First-principles data

| Formula | Symmetry | experiment | Theory | Remark | Result |
|---|---|---|---|---|---|
| RbKAuAs | Ama2 | - | r2SCAN | - | D$_{calc}$ 5.256 g/cm3; average nearest-neighbor distance 2.974 Å; cell parameter a 6.400 Å; b 7.664 Å; lattice constant c 10.21 Å; minimum Au–neighbor distance d$_{min}$ 2.504 Å |
| BiLi2Rb | #225 | - | HSE06 | - | D$_{calc}$ 4.817 g/cm3; average nearest-neighbor distance 3.256 Å; cell parameter a 7.520 Å; ⟨d⟩ from the Li site to its 8 NNs 3.256 Å |
| ZrIrAuZn | I$\bar{4}$m2, #119 | - | r2SCAN | - | D$_{calc}$ 13.81 g/cm3; average nearest-neighbor distance 2.834 Å; cell parameter a 4.090 Å; lattice constant c 7.848 Å; ⟨d⟩ from the Au site to its 12 NNs 2.853 Å |
| Pt$_2$Rh | I4/mmm, #139 | - | r2SCAN | - | D$_{calc}$ 18.48 g/cm3; average nearest-neighbor distance 2.729 Å; cell parameter a 2.749 Å; lattice constant c 11.73 Å; ⟨d⟩ from the Rh site to its 12 NNs 2.735 Å |
| Sr$_2$CaSnO | P4/mmm, #123 | - | r2SCAN | - | D$_{calc}$ 4.528 g/cm3; average nearest-neighbor distance 2.715 Å; average distance between Ca and its 2 nearest neighbours 2.460 Å; average distance between Sr and its 2 nearest neighbours 2.554 Å |
| ScTiMn4 | F-43m | - | r2SCAN | doubtful | D$_{calc}$ 5.208 g/cm3; average nearest-neighbor distance 2.745 Å; cell parameter a 7.360 Å; ⟨d⟩ from the Mn site to its 6 NNs 2.602 Å |
| AuAsO$_4$ | C2/c, #15 | - | r2SCAN | - | D$_{calc}$ 6.054 g/cm3; average nearest-neighbor distance 1.757 Å; cell parameter a 8.062 Å; b 5.851 Å; lattice constant c 7.858 Å; cell angle beta (conventional cell) 96.27 ° |
| Ti2SSeTe2 | Pm | - | r²SCAN+D3(BJ) | - | D$_{calc}$ 5.344 g/cm3; average nearest-neighbor distance 2.548 Å; cell parameter a 6.256 Å; b 3.618 Å; lattice constant c 6.343 Å; cell angle beta (conventional cell) 90.15 ° |
| CdHg$_3$Sn$_4$S$_4$ | Cm, #8 | - | PBEsol | - | D$_{calc}$ 7.194 g/cm3; average nearest-neighbor distance 2.703 Å; cell parameter a 12.58 Å; b 8.021 Å; lattice constant c 7.009 Å; cell angle beta (conventional cell) 120.7 ° |
| Sr$_2$Al$_3$GaS$_4$Se$_4$ | Pm, #6 | - | r2SCAN | - | D$_{calc}$ 3.585 g/cm3; average nearest-neighbor distance 2.433 Å; cell parameter a 6.110 Å; b 10.86 Å; lattice constant c 6.179 Å; cell angle beta (conventional cell) 119.5 ° |
| Al$_4$NAs$_3$ | Amm2, #38 | - | r2SCAN | - | D$_{calc}$ 3.753 g/cm3; average nearest-neighbor distance 2.189 Å; cell parameter a 3.784 Å; b 7.602 Å; lattice constant c 10.66 Å; average distance from the Al site to its first coordination shell 2.216 Å |
| AgNbO$_3$ | P4mm, #99 | AgNbO3 (perovskite type): density = 6.782 g/cm³ (X-ray cell volume) | HSE06 | - | D$_{calc}$ 6.622 g/cm3; average nearest-neighbor distance 2.057 Å; cell parameter a 3.922 Å; lattice constant c 4.056 Å; ⟨d⟩ from the Ag site to its 4 NNs 2.678 Å |
| Na$_2$CaCl$_4$ | C2/m, #12 | - | r2SCAN | - | D$_{calc}$ 2.100 g/cm3; average nearest-neighbor distance 2.708 Å; cell parameter a 14.18 Å; b 4.051 Å; lattice constant c 6.979 Å; cell angle beta (conventional cell) 116.0 ° |
| Hf3ZrGe4Sb4 | I4mm | - | r2SCAN | - | D$_{calc}$ 9.331 g/cm3; average nearest-neighbor distance 2.832 Å; cell parameter a 5.382 Å; lattice constant c 17.25 Å; average distance between Hf and its 9 nearest neighbours 2.931 Å; average distance between Zr and its 9 nearest neighbours 2.938 Å |
| TaMo | Imma, #74 | - | r2SCAN | - | D$_{calc}$ 13.77 g/cm3; average nearest-neighbor distance 2.746 Å; cell parameter a 3.218 Å; b 4.488 Å; lattice constant c 9.248 Å; ⟨d⟩ from the Ta site to its 14 NNs 2.977 Å |
| ScPt$_6$Cu | P4/mmm, #123 | - | r2SCAN | - | D$_{calc}$ 17.58 g/cm3; average nearest-neighbor distance 2.747 Å; cell parameter a 3.921 Å; lattice constant c 7.858 Å; ⟨d⟩ from the Cu site to its 12 NNs 2.750 Å |